Computed values

According to DFT (r2SCAN), Ag4MgAl3O8 (R-3m) (remark: the magnetic order is undecided) has a largest local moment of 0.12 μ_B, a μ_0M_s of 0.06 T, an abs(P(E_F)) of 22 % and an E(lowest non-FM order) − E(FM) of 1 meV per magnetic atom.
According to r2SCAN+U, Mn3In3TiSbO12 (P1) (remark: the magnetic order is undecided) has a largest local moment of 4.15 μ_B, a μ_0M_s of 0.00 T and an E(lowest non-FM order) − E(FM) of -12 meV per magnetic atom.
At the DFT (r2SCAN) level, Zr24SbO47 (P1) (remark: the magnetic order is undecided) shows a largest local moment of 0.23 μ_B and a μ_0M_s of 0.01 T.
At the DFT (r2SCAN) level, Ti3Fe2Co4GaGe2 (P3m1) shows a largest local moment of 1.47 μ_B, a μ_0M_s of 0.00 T and an abs(P(E_F)) of 0.00 %.
According to r2SCAN+U, Mn3(AsO4)2 (P21/c) (remark: the magnetic order is undecided) has a largest local moment of 4.21 μ_B, a μ_0M_s of 0.00 T and an E(lowest non-FM order) − E(FM) of -9 meV per magnetic atom.
According to r2SCAN+U, Cr3MoO6 (R3) has a largest local moment of 2.47 μ_B, a μ_0M_s of 0.00 T and an E(lowest non-FM order) − E(FM) of -86 meV per magnetic atom.
According to hybrid DFT (HSE06), Cu3Ta4O12 (Immm) has a largest local moment of 0.75 μ_B and a μ_0M_s of 0.05 T.
At the DFT (r2SCAN) level, Ba(O2)4 (I41/a) shows a largest local moment of 0.56 μ_B, a μ_0M_s of 0.40 T and an E(lowest non-FM order) − E(FM) of 1.3 meV per magnetic atom.
According to r2SCAN+U, CaCdFeGaO5 (P212121) has a largest local moment of 3.92 μ_B, a μ_0M_s of 0.00 T and an E(lowest non-FM order) − E(FM) of -180 meV per magnetic atom.
According to DFT (r2SCAN), GdBiV6O18 (P1) (remark: the magnetic order is undecided) has a largest local moment of 6.89 μ_B, a μ_0M_s of 0.21 T and an E(lowest non-FM order) − E(FM) of 0.0 meV per magnetic atom.
At the DFT (r2SCAN) level, Y2ZrC2 (P-3m1) (remark: the magnetic order is undecided) shows a largest local moment of 0.03 μ_B, a μ_0M_s of 0.05 T and an abs(P(E_F)) of 14 %.
According to r2SCAN+U, Ba2Sr2Ni8V7MoO32 (P1) has a largest local moment of 1.82 μ_B and an E(lowest non-FM order) − E(FM) of -39 meV per magnetic atom.